Simulation summary

| crystal | method | minimum adsorbate–surface C–Mo distance [Å] | minimum adsorbate–surface H–Mo distance [Å] | r(C–C) within the adsorbate [Å] | longest carbon-hydrogen bond length in the adsorbate [Å] |
|---|---|---|---|---|---|
| CH2C adsorbed on Mo(321) | rev-vdW-DF2 | 2.06 | 2.16 | 1.46 | 1.14 |